Computed values

## H interstitial defect in amorphous InGaZnO4, cooling rate = 3 K/ps, charge state -1, H–Zn bonds 1.69 and 1.87 Å, H–In bond 2.18 Å, shortest H–O distance 2.42 Å
r2SCAN results
remark: a learned potential made the glass; this method's wavenumbers just missed their lab check
maximum harmonic vibrational wavenumber of H: 1360 1/cm
Bader charge of H: -0.48 e